Simulation summary

## Co4Ni3 [P63/m], (0001) surface, 4.0 Å film
HSE06 results
remark: doubtful: it includes the strain energy of another functional's geometry
surface energy: 1.67 J/m^2

## MnCrAlO4 [Imma], neutral Al vacancy, 28-atom cell
r2SCAN+rVV10 results
M_tot per cell: 8.973 μ_B
maximum site-projected spin moment: 4.053 μ_B

## (101̄0) Y₆MoSb₂ surface [No. 189], 7.0 Å thick layer
LDA results
electronic DOS in a window of about ±0.2 eV centered on the Fermi energy: 0.844 states/eV per atom

## (112̄0) AgInSe₂ surface [No. 160], 6.5 Å thick layer
HSE06 results
remark: doubtful: this k-mesh is coarse for a metal
E_vac − E_VBM: 5.98 eV

## La₃IrPt₂ [No. 12], Ag at the Pt position (Ag(Pt)) (site 2 of 2), 1/12 substitution
HSE06 results
electronic DOS in a window of about ±0.4 eV centered on the Fermi energy: 0.499 states/eV per atom

## (112̄0) In₂GaPSb₂ surface [No. 156], 6.5 Å thick layer
HSEsol results
computed direct band gap: 1.027 eV

## (110) HfAu₅Zn₄ surface [No. 123], 8.8 Å thick layer
r2SCAN results
work function Φ: 4.57 eV

## (110) MgScGa surface [No. 216], 9.0 Å thick layer
N12-SX results
computed energy band gap: 0.36 eV

## (112̄0) TiWN₂ surface [No. 156], 7.6 Å thick layer
vdW-DF3-opt2 results
work function Φ: 4.03 eV

## Fe₃Ni₂ [No. 53]
PBEsol results
electronic DOS in a window of about ±0.2 eV centered on the Fermi energy: 0.948 states/eV per atom
spin polarization near the Fermi level: -43.80 %
maximum site-projected spin moment: 2.574 μ_B
measured: Fe0.6Ni0.4 (alloy, Fm-3m): ordered moment 2.44 μB (polycrystal, for Fe, 298 K, disordered, neutron scattering)

## (112̄0) PdNiSn₂ surface [No. 164], 8.0 Å thick layer
HSE06 results
work function Φ: 4.45 eV

## La₂Ag₄ZnGa₃ [No. 115], neutral Ga vacancy (V(Ga)) (4-fold site), periodic cell with 30 atoms
r2SCAN results
average outward displacement of the defect's nearest neighbors: -0.243 angstrom
max. displacement of host atoms: 0.301 angstrom

## LiNbO3-type ZnGeO₃ [No. 161], Ag at the Ge position (Ag(Ge)), 1/8 substitution
HSE06 results
computed largest gap near E_F: 1.786 eV
computed electronic gap between occupied and empty levels: 0.707 eV
M_tot per cell: 1 μ_B
maximum site-projected spin moment: 0.327 μ_B

## PdCu₂Au₂ [No. 12]
r2SCAN results
electronic DOS in a window of about ±0.4 eV centered on the Fermi energy: 0.310 states/eV per atom

## La₃FeGa₃Ge₂ [No. 157], neutral H at an interstitial site (Hᵢ), 27-atom cell, chemical potentials of the pure elements
PBEsol results
remark: doubtful: the cells may be in different spin or electronic states, so their differences needn't come from the stated change
formation energy E_f: -0.39 eV

## BaHAt [P4/nmm], neutral Ba vacancy, 24-atom cell
r2SCAN results
average outward displacement of the defect's nearest neighbors: 0.396 angstrom
max. displacement of host atoms: 0.396 angstrom

## Ni2AuCu [I-4m2]
LDA results
electronic DOS in a window of about ±0.2 eV centered on the Fermi energy: 1.371 states/eV per atom
Fermi velocity averaged over the Fermi surface: 1.957 10⁵ m/s
spin polarization near the Fermi level: -50.97 %
maximum site-projected spin moment: 0.276 μ_B

## K2NaCdF6 [I4/m], neutral F vacancy (4-fold site), 30-atom cell
r2SCAN+SOC results
remark: doubtful: the average over energy may be far from the value at the Fermi level itself, and can even change the other way
electronic DOS in a window of about ±0.4 eV centered on the Fermi energy: 0.473 states/eV per atom

## Hf₃S₂SeTe₃ [No. 8]
r2SCAN+D3(BJ) results
electronic DOS in a window of about ±0.4 eV centered on the Fermi energy: 0.133 states/eV per atom

## Ta2MoPd [P4/mmm], (110) surface, 4.6 Å film
HSEsol results
remark: doubtful: it includes the strain energy of another functional's geometry
surface energy: 2.47 J/m^2

## CaRuAsF [No. 129]
HSE06 results
remark: doubtful: it includes the strain energy of another functional's geometry
ΔE_f: -2.04 eV atom⁻¹

## Cu₂HgO₄ [No. 88], Ag at the Hg position (Ag(Hg)), 1/4 substitution
mBEEF results
M_tot per cell: 1 μ_B
maximum site-projected spin moment: 0.372 μ_B

## La₂Ir₂Ni [No. 12]
r2SCAN results
electronic DOS in a window of about ±0.4 eV centered on the Fermi energy: 0.587 states/eV per atom

## (100) MgZrN₂ surface [No. 62], 9.6 Å thick layer
r2SCAN results
CBM depth below vacuum: 2.09 eV